LDA predicts that Al2In2SnO8 [C2/m] (remark: doubtful: it includes the strain energy of another functional's geometry) has an energy of mixing from In4SnO8 and Al4SnO8 in the C2/m structure of -20.59 meV/atom.